Computed values

compound, space group, case, theory, result
zinc-blende indium monophosphide, F-43m, "tantalum incorporated on the indium sublattice (Ta_In), charge +2, atom: P with 1 Ta at 2.40 Å and 3 In at 2.65 Å, 2.4 Å from the defect", DFT (r2SCAN), Bader charge of P (ground state) -0.95 e; change in the Bader charge of P (from the perfect crystal) -0.13 e
GaP (gallium monophosphide), -, "substitutional Tc impurity at the Ga site, charge state 0", DFT (r2SCAN), Bader charge of P (mean over 4 atoms 2.3 Å from the defect's centre) -0.67 e; Bader charge of Ga (mean over 9 atoms 3.8 Å from the defect's centre) 0.78 e; Bader charge of Ga (mean over 3 atoms 3.9 Å from the defect's centre) 0.78 e